compound; symmetry; system; theory; result
Ta3W; -; film, in (110) orientation,, thickness ≈ 9 Å, V substituted for the outermost W; HISS; density of states within about 0.2 eV of the Fermi energy 0.809 states/eV per atom
Sr2Bi2O5; No. 14; neutral vacancy on the O sublattice (site 2 of 3), 36 atoms per supercell; r²SCAN; greatest distance moved by any host atom 0.188 Å